DFT results

According to RPBE on rescaled r2SCAN geometries, interstitial Br in Ni3Si in Pm-3m (Br takes a site of Si and pushes that atom out, under 1 bar of Br2, if no compound forms) (remark: not checked against measurements; the small cell strains the interstitial, raising its energy) has a log₁₀ solubility of Br (Br/host atomic ratio) at 100 °C of -101.4, a log₁₀ solubility of Br (Br/host atomic ratio) at 400 °C of -57.8 and a log₁₀ solubility of Br (Br/host atomic ratio) at 800 °C of -37.6. At the r2SCAN level, a Br interstitial (Br$_{\mathrm{i}}$) in cubic Al1 Ni3 in No. 221 (P_HBr = P_H$_2$ = 1 bar, solid solution only, compounds not considered) (remark: not checked against measurements; run without spin, though r2SCAN would give the crystal moments; the small cell strains the interstitial, raising its energy) shows a log₁₀ solubility of Br (Br/host atomic ratio) at 100 °C of -91.5, a log₁₀ solubility of Br (Br/host atomic ratio) at 400 °C of -53.2 and a log₁₀ solubility of Br (Br/host atomic ratio) at 800 °C of -35.3. At the RPBE on rescaled r2SCAN geometries level, a Br interstitial (Br$_{\mathrm{i}}$) in tetragonal N1 Ti2 in No. 136 (P_HBr = P_H$_2$ = 1 bar, solid solution only, compounds not considered) (remark: not checked against measurements) shows a log₁₀ solubility of Br (Br/host atomic ratio) at 100 °C of -69.7, a log₁₀ solubility of Br (Br/host atomic ratio) at 400 °C of -40.9 and a log₁₀ solubility of Br (Br/host atomic ratio) at 800 °C of -27.5. At the r2SCAN+rVV10 on rescaled r2SCAN geometries level, Br trapped at a vacancy in Cu in Fm-3m (vacancies in equilibrium, under 1 bar each of HBr and H2, if no compound forms) (remark: not checked against measurements) shows a log₁₀ solubility of Br (Br/host atomic ratio) at 100 °C of -40.7, a log₁₀ solubility of Br (Br/host atomic ratio) at 400 °C of -24.5 and a log₁₀ solubility of Br (Br/host atomic ratio) at 800 °C of -17.0. At the PBEsol on rescaled RPBE geometries level, Br at a vacancy trap site in cubic Co in No. 225 (ferromagnetic, equilibrium vacancy concentration, HBr and H$_2$ at 1 bar each, assuming no compound formation) (remark: not checked against measurements) shows a log₁₀ solubility of Br (Br/host atomic ratio) at 100 °C of -43.9, a log₁₀ solubility of Br (Br/host atomic ratio) at 400 °C of -26.2 and a log₁₀ solubility of Br (Br/host atomic ratio) at 800 °C of -18.0.